Crystal, Symmetry, observed, Functional, Remark, Formation energy [eV/atom]
SrAl2S4, "I422, No. 97", -, RPA@r2SCAN, -, -1.8
Ir3Si, "Fm-3m, No. 225", Ir3Si (I4/mcm): formation enthalpy = -36.7 kcal/mol (298 K), MACE-MPA-0 (machine-learned potential), -, 0.2
Co4Pt4Ni, "I4/mmm, No. 139", -, PBEsol, -, -0.1
RuGe3O8, Immm, -, r2SCAN, -, -1.7
Cd4HgSTe4, R3m, -, PET-OMAD-S (machine-learned potential), -, -0.3
YbNiIn2, Cmcm, -, r2SCAN, doubtful, -0.5
AgGaP2Se6, "P-31c, No. 163", -, rMS-RPBEl, doubtful: it includes the strain energy of another functional's geometry, -0.1
Ta4RhAl, I422, -, optB86b-vdW, -, -0.2
CoPd4In, Cmmm, -, vdW-DF-cx, doubtful: it includes the strain energy of another functional's geometry, -0.1
Ta4VW, "Pmmm, No. 47", -, HSE06, doubtful: it includes the strain energy of another functional's geometry, 0.0
ZrRhGa, "P6_3/mmc, No. 194", -, r2SCAN, -, -0.8
CaYCu4, F-43m, -, PBEsol, -, -0.1
MnFe11Pt2Pd2, Amm2, -, PBEsol, -, 0.0
Ga7N3P3As, Imm2, -, SOGGA, doubtful: it includes the strain energy of another functional's geometry, -0.3
Ta2WPtSe8, "P-6m2, No. 187", -, rev-vdW-DF2, -, -0.5
CdHgZn3Se5, "R3m, No. 160", -, MACE-MPA-0 (machine-learned potential), -, -0.6
FePt4Zn, "P4/mmm, No. 123", -, SCAN+rVV10, -, -0.4
MgCd2Sn2Se5, R-3m, -, revTPSS, doubtful: it includes the strain energy of another functional's geometry, -0.6
IrNi2Cu2Al5, "P4mm, No. 99", -, PET-OMat-S (machine-learned potential), -, -0.5
Pd2PtCd2S8, C2/m, -, SevenNet-l3i5 (machine-learned potential), -, -0.3
ZnPb4S4Se, "P1, No. 1", -, N12, doubtful: it includes the strain energy of another functional's geometry, -0.4
ScCd3AlO6, "R3m, No. 160", -, HSE06, doubtful: it includes the strain energy of another functional's geometry, -2.1
K2SF2Cl4, "I4/mmm, No. 139", -, SevenNet-l3i5 (machine-learned potential), -, -1.3
CaInCuS3, Cmcm, -, r2SCAN, -, -1.1
CeLi2In, "P4/mmm, No. 123", -, PET-OMat-S (machine-learned potential), doubtful: it relaxed to a cell whose proportions differ from the given one's by over 8%, 0.0
PdLi4, Immm, -, r2SCAN, -, -0.2
C34H24Se2, C2/c, -, r2SCAN+D4, -, 0.0
CrV2Te4, "Cm, No. 8", -, PBEsol, -, -0.3
In2SnC, "P6_3/mmc, No. 194", -, PET-OMAD-S (machine-learned potential), -, 0.7
MnFe4Pt3Pd4, Pmmm, -, MACE-MPA-0 (machine-learned potential), not the ground state, -0.2
Al2BP2As, "I-4m2, No. 119", -, MS2, doubtful: it includes the strain energy of another functional's geometry, -0.4
CsRbHg2SbP, "P-3m1, No. 164", -, SOGGA, -, -0.3